Computed values

We ran r²SCAN+rVV10 on SiH$_{4}$ on W(110) precovered with 0.5 ML O in threefold hollow sites, (2×1) cell (molecularly adsorbed at 0.88 per nm²) (remark: at best metastable, as a reacted form is lower in r2SCAN+rVV10) and found that its d$_{min}$(H_ads-W_surf) is 1.99 angstrom and its largest-magnitude change in Si-H bond length on adsorption (signed) is 0.058 angstrom.